formula	space group	system	theory	remark	result
substitutional As on the Si site at the Si-terminated CoSi2(111)/Ti(0001) coincidence interface	-	solute coverage 1 atom per 0.86 nm², 7:12 coincidence cell, 10.9° rotation, Ti strained -2.2% and -2.2%	r²SCAN	not checked against measurements; an idealized interface, with no sites tried inside the Ti; the partner has distorted; the fracture surfaces are metastable; the host has moments that may be an artifact; the interface was relaxed in a higher electronic state; the conductor would break within itself first	free-surface segregation energy from a substitutional site in bulk CoSi2 (negative if bound) (solute on the Ti fracture surface) -1.78 eV
adjacent V_W + H_ads pair (substitutional vanadium plus adatom) in freestanding 1L-WS2 (2H)	-	-	HSE06	the same atoms are lower as another defect; such sites, shapes and spins missed their lab check	net spin moment (charge 0) 0.0 μB; distance from the V atom to its nearest neighbour, S (charge 0) 2.31 Å; Bader charge of the V atom (charge 0) 1.42 e; distance from the H atom to its nearest neighbour, S (charge 0) 1.35 Å; height of the H atom above the sheet's outer atomic plane (charge 0) 1.20 Å; Bader charge of the H atom (charge 0) 0.07 e
AlBr2Cl adsorbed on Al-terminated γ-TiAl(110)	-	-	r²SCAN+rVV10//rev-vdW-DF2	the same calculation in rev-vdW-DF2 missed its lab check on binding energies; the slab's lower magnetic state isn't used	harmonic free energy of adsorption at 10 Pa (200 °C) -0.88 eV; harmonic free energy of adsorption at 10 Pa (300 °C) -0.61 eV; harmonic free energy of adsorption at 10 Pa (400 °C) -0.35 eV
cubic diamond (C)	-	F_i center, charge state q = 0, spin S = 1/2, defect density 1×10²⁰ cm⁻³	r²SCAN + T-matrix and Boltzmann transport	this method missed its lab check; leaves out scattering by the defect's spin or reorientation; rough, as an atom is too loosely held to be harmonic	reduction of the lattice thermal conductivity at 300 K 65 %; added thermal resistivity at 300 K 0.78 m K/kW
the gas-phase dissociative electron attachment e⁻ + NbO(NH2) → NbO⁻ + NH2	-	-	ωB97M-V//ωB97X-D3(BJ)	not checked against measurements	thermochemical threshold energy at 0 K 2.51 eV
bixbyite In2O3	Ia-3	B_O center	r²SCAN with HSE06 band edges	an unsure finite-size correction; a charge may not be stable	zero phonon line (hole capture at charge +4) 1.64 eV; relaxation energy (hole capture at charge +4) 0.45 eV; mean phonon energy (hole capture at charge +4) 43 meV; lower bound on the Huang Rhys factor (hole capture at charge +4) 10.5; classical barrier to nonradiative capture (hole capture at charge +4) 0.77 eV; emission width at 300 K (hole capture at charge +4) 0.40 eV
aluminum- and germanium-doped Pca2_1 Hf0.5Zr0.5O2 with the two dopants on 6.25% and 3.12% of the cation sites respectively and 1.56% of the O sites vacant for charge compensation	-	σ = 0, Zr15Hf14Al2GeO63 SQS (one configuration), monodomain, direction 1 = longest axis, direction 3 = +P defined from the fluorite structure	PBEsol	not checked against measurements; uncertain, as one strain is very soft	piezoelectric constant d33 -2.0 pm/V; piezoelectric constant d31 -6.7 pm/V; piezoelectric constant d32 -2.4 pm/V; piezoelectric constant d15 -8.5 pm/V; piezoelectric constant d24 14.4 pm/V
decomposition of Al(C2H5)3* to Al(C2H5)2* + C2H5* on the (111) face of Al3Sc terminated by both aluminum and scandium and carrying 16.4 Al adatoms per square nanometer	-	lateral cell area: 1.16 nm²	harmonic transition-state theory on optB88-vdW//rev-vdW-DF2	the same calculation in rev-vdW-DF2 missed its lab check on clean surfaces' barriers; the surface itself rearranges; an adsorbed state may be short-lived; may be too fast, as any rise to the separated fragments isn't counted	log10 of the forward rate constant in s⁻¹ (200 °C) 8.9; log10 of the forward rate constant in s⁻¹ (300 °C) 9.6; log10 of the forward rate constant in s⁻¹ (400 °C) 10.1
neutral N atom interacting with a neutral Pt atom in vacuum	-	energies in the center-of-mass system, collision at zero impact parameter, lowest state found	scalar-relativistic Hartree-Fock	not checked against measurements	distance of closest approach (at 300 eV) 0.672 Å; distance of closest approach (at 1000 eV) 0.4707 Å; distance of closest approach (at 3000 eV) 0.3166 Å
4H-SiC	-	N_i center	DD-RSH-CAM	-	distance from the N atom to its nearest neighbour, C (charge +2) 1.26 Å; distance from the N atom to its nearest neighbour, C (charge +1) 1.32 Å; distance from the N atom to its nearest neighbour, C (charge 0) 1.37 Å; distance from the N atom to its nearest neighbour, C (charge -1) 1.43 Å
CH on Se's site in free-standing monolayer 2H-WSe2	-	-	r²SCAN+rVV10+SOC	a shallow level, mostly set by the cell's size; depends on the cell's size; such values missed their lab check	transition level above valence band (0/-1) 0.39 eV; transition level below conduction band (0/-1) 1.02 eV; transition level relative to the vacuum level (0/-1) -4.69 eV
gaseous RhMe⁺	-	doublet, cation of: methylrhodium	ωB97X-D3(BJ)	-	Hirshfeld charge on the Rh atom 0.86 e; Hirshfeld charge on the methyl ligand 0.14 e; Hirshfeld spin population on the Rh atom 1.15; Hirshfeld spin population on the methyl ligand -0.15
melt-quenched amorphous InGaZnO4 (quench rate 3 K/ps)	-	Ga atom (bonded to 4 O; 3.00 Å from the defect) at interstitial H (charge -1; as H on metal; nearest metals Zn at 1.6 Å, Zn at 1.8 Å, Ga at 3.0 Å, Zn at 3.4 Å and Zn at 3.4 Å)	r²SCAN	not checked against measurements; a learned potential made the glass; usually not the lowest form at this charge; includes a lasting rearrangement of the glass; without the cell's charged background, about 0.2 eV higher per unit of positive charge; with the core hole its sign may differ	initial-state Ga 1s binding-energy shift (relative to its element's mean in the defect-free film) 0.11 eV; initial-state Ga 1s binding-energy shift (relative to the same atom without the defect) 0.02 eV
Al	Fm-3m	interstitial N-N pair, cell with 108 lattice sites, solute–solute distance 2.84 Å, 1 bridging host atom, both N atoms 4-fold coordinated to Al	r²SCAN	not checked against measurements; the interaction reaches far, so further shells and periodic images may matter	binding energy (positive if they attract) 0.367 eV
gas-phase reaction NbBr3 → NbBr2 + Br	-	-	CCSD(T)//PBE0-D3(BJ)	not checked against measurements	bond dissociation enthalpy at 298 K 350.4 kJ/mol
amorphous SiO2 with 4.1 OH/nm²	-	MoCl5 adsorbed on a full inhibitor layer of bis(dimethylamino)dimethylsilane (bound by SiMe2(NMe2)2 + H* → SiC4H12N* + C2H7N; 2.1 per nm²), slab cell with a surface area of 1.45 nm²	transition-state theory on HSE06-D3(BJ)//r²SCAN+rVV10	not checked against measurements; one patch of a glass that a learned potential made; the slab has a lower form; with estimated vibrations	Arrhenius activation energy of molecular desorption (400 °C) 0.91 eV; log10 of the rate constant of molecular desorption in s⁻¹ (250 °C) 9.5; log10 of the rate constant of molecular desorption in s⁻¹ (400 °C) 11.5; log10 of the rate constant of molecular desorption in s⁻¹ (550 °C) 12.7
non-crystalline In–Ga–Zn oxide with [In]:[Ga]:[Zn] = 1:1:2	-	Ga atom (bonded to 4 O; 3.99 Å from the defect) at interstitial H (charge -1; as H on metal; nearest metals Zn at 1.6 Å, Zn at 1.9 Å, Zn at 2.6 Å, Ga at 2.8 Å and Zn at 3.2 Å)	r²SCAN	not checked against measurements; a learned potential made the glass; usually not the lowest form at this charge; without the cell's charged background, about 0.2 eV higher per unit of positive charge; with the core hole its sign may differ	initial-state Ga 1s binding-energy shift (relative to its element's mean in the defect-free film) -0.31 eV; initial-state Ga 1s binding-energy shift (relative to the same atom without the defect) 0.04 eV
HF(g) + e⁻ → F⁻(g) + H(g)	-	-	ωB97M-V//ωB97X-D3(BJ)	not checked against measurements	thermochemical threshold energy at 0 K 2.41 eV
HfZrO4	Pc	N_O center, polar orthorhombic phase, Hf and Zr in alternate (001) planes, charge +1, on the O site with 2 Hf at 2.04 to 2.13 Å and 1 Zr at 2.17 Å, atom: Hf with 6 O at 2.03 to 2.18 Å and 1 N at 2.20 Å, 2.2 Å from the defect	r²SCAN	-	Bader charge of Hf (ground state) 2.59 e; change in the Bader charge of Hf (from the perfect crystal) -0.07 e
cubic AlAs	-	O_i center, charge state -2, free-carrier scattering neglected, defect concentration 1 × 10²⁰ cm⁻³	r²SCAN + T-matrix and Boltzmann transport	this method missed its lab check on dopants that give free carriers; the defect's scattering is probably a little low	reduction of the lattice thermal conductivity at 300 K 66 %; added thermal resistivity at 300 K 20 m K/kW
gas-phase reaction Hf(CH3O)3Cp + SiH(OSiH3)3 → Hf(Si(OSiH3)3)(CH3O)2Cp + CH3OH	-	second reactant: a molecular model of a hydride; surface modeled: silica	ωB97X-D3(BJ)	-	Hf-O distance (reacting bond in the first reactant) 1.94 Å; Hf-O Mayer bond order (reacting bond in the first reactant) 1.02; Hirshfeld charge on the Hf in the first reactant 0.73 e; H-Si distance (reacting bond in the second reactant) 1.47 Å; H-Si Mayer bond order (reacting bond in the second reactant) 0.97
Co substituting for Si at the (011) twin boundary in C54 TiSi2	-	0.88 solute atoms per nm², with a the shortest axis and c the longest	LDA	the functionals differ on the solute's moment	magnetic moment of the Co solute 0.01 μB
the gas-phase dissociative ionization e⁻ + WH2Cl3 → WHCl3⁺ + H + 2 e⁻	-	-	CCSD(T)//ωB97X-D3(BJ)	not checked against measurements; a structure keeps a stray imaginary mode	thermochemical threshold energy at 0 K 10.43 eV
amorphous Si3N4 with 4.3 NH2 and 4.3 NH per nm²	-	reaction Ru(dmbd)(CO)3 → RuC9H10O3(NH2)* (in which the surface's Si-N bond parts, with what it took from the surface in brackets; Ru(dmbd)(CO)3 = tricarbonyl(2,3-dimethylbutadiene)ruthenium) at a full inhibitor layer of acetylacetone (enol) (bound by Hacac + NH2* → C5H7O2* + NH3; 3.4 per nm²), less one molecule per cell,, 1.16 nm² cell, gas at 10 Pa	transition-state theory on rev-vdW-DF2//r²SCAN+rVV10	not checked against measurements; its edge-sharing tetrahedra may be unusually reactive; one patch of a glass that a learned potential made; the product can fall back, so it assumes a further step that takes 1 s; the slab has a lower form; with estimated vibrations	log10 of the net rate per site in s⁻¹, ignoring competing reactions (150 °C) -24.8; log10 of the net rate per site in s⁻¹, ignoring competing reactions (250 °C) -23.1; log10 of the net rate per site in s⁻¹, ignoring competing reactions (350 °C) -22.0
WC	P-6m2	Mn diffusion via vacancies, replacing tungsten, with a tungsten-site vacancy as its partner	RPBE on r²SCAN geometries	not checked against measurements; activation energies built on it missed their lab check	migration barrier (within the (001) plane) 3.65 eV; upper bound on the migration barrier (in all three dimensions) 4.03 eV; top of the highest hop in which the guest moves (above the lowest guest-vacancy pair) 2.72 eV
gaseous V(OMe)3	-	name: trimethoxovanadium	ωB97M-V//ωB97X-D3(BJ)	-	ground-state spin multiplicity 3
gaseous CoH2⁻	-	triplet, anion of: cobalt dihydride	ωB97X-D3(BJ)	-	harmonic wavenumber (mode 1 of 4 in ascending order) 551 cm-1; harmonic wavenumber (mode 2 of 4 in ascending order) 552 cm-1; harmonic wavenumber (mode 3 of 4 in ascending order) 1393 cm-1; harmonic wavenumber (mode 4 of 4 in ascending order) 1527 cm-1
Ag at the Σ17(410)[001] STGB in fcc Cu	-	areal solute density 1/0.79 nm⁻²	PBEsol	the same calculation in r2SCAN missed its lab check	segregation energy from a substitutional site in bulk Cu (negative if bound) (most stable site) -0.84 eV
gas-phase reaction ZnMe(OMe) → ZnMe + OMe	-	-	ωB97M-V//PBE0-D3(BJ)	not checked against measurements	bond dissociation enthalpy at 298 K 355.8 kJ/mol; Gibbs energy of reaction at 298 K and 1 bar 314 kJ/mol; Gibbs energy of reaction at 500 K and 1 bar 283 kJ/mol; Gibbs energy of reaction at 700 K and 1 bar 252 kJ/mol
Cl atom transfer from adsorbed SiCl3N(CH3)2 to the Si-terminated Mo3Si(110) surface, leaving SiCl2N(CH3)2*	-	-	rev-vdW-DF2	this method missed its lab check; an adsorbed state has a lower form, perhaps behind a barrier	activation barrier from the adsorbed reactant 0.40 eV
oxygen vacancy near the a-HfO2/a-Al2O3 interface	-	5.0 Å into the amorphous Al2O3 from interface 1, total charge 0, reaction: the O vacancy + H2 → 2 H on its cations	RPBE	one path at one site in one model; may include a change elsewhere in the stack; not checked against measurements	energy of the initial state relative to the neutral site alone and H2 in the gas 3.40 eV; energy of the transition state relative to the neutral site alone and H2 in the gas 4.19 eV; energy of the final state relative to the neutral site alone and H2 in the gas 0.41 eV
Sn substituting for Ru at the Σ5 (310)[001] symmetric tilt grain boundary in CsCl-type RuAl	-	substituting on the most compressed Ru site, one solute atom per 0.84 nm²	r²SCAN	not checked against measurements	segregation energy from a substitutional site in bulk RuAl (negative if bound) 1.53 eV